Simulation summary

crystal	space group	theory	calculated direct gap E<sub>g</sub>^dir [eV]
Rb2OsI2Br4	Fmmm	HSE06	1.36